According to r2SCAN+rVV10, La₃CuSnSe₇ (P6₃) has a formation energy from the elements of -1.65 eV/atom.